DFT results

## isolated neutral C–K diatomic system, lowest electronic state found, relative to the separate atoms
scalar-relativistic CCSD(T) results
remark: not checked against measurements
interaction energy (0.8 Å apart): 73.85 eV
interaction energy (0.9 Å apart): 44.29 eV
interaction energy (1 Å apart): 27.15 eV
interaction energy (1.1 Å apart): 17.22 eV
interaction energy (1.2 Å apart): 11.38 eV
interaction energy (1.3 Å apart): 7.831 eV

## isolated neutral He–Br diatomic system, lowest electronic state found, relative to the separate atoms
scalar-relativistic LDA results
remark: not checked against measurements
interaction energy (1.3 Å apart): 5.198 eV
interaction energy (1.4 Å apart): 3.545 eV
interaction energy (1.5 Å apart): 2.395 eV
interaction energy (1.6 Å apart): 1.597 eV
interaction energy (1.8 Å apart): 0.671 eV
interaction energy (2 Å apart): 0.247 eV

## isolated neutral Si–K diatomic system, lowest electronic state found, relative to the separate atoms
scalar-relativistic PBE0 results
remark: not checked against measurements
interaction energy (0.15 Å apart): 9538.3 eV
interaction energy (0.2 Å apart): 5484.7 eV
interaction energy (0.25 Å apart): 3453.7 eV
interaction energy (0.3 Å apart): 2355.1 eV
interaction energy (0.35 Å apart): 1705.5 eV
interaction energy (0.4 Å apart): 1219.7 eV

## isolated neutral He–Nb diatomic system, lowest electronic state found, relative to the separate atoms
scalar-relativistic LDA results
remark: not checked against measurements
interaction energy (0.7 Å apart): 73.09 eV
interaction energy (0.8 Å apart): 45.83 eV
interaction energy (0.9 Å apart): 29.37 eV
interaction energy (1 Å apart): 18.95 eV
interaction energy (1.1 Å apart): 11.87 eV
interaction energy (1.2 Å apart): 7.222 eV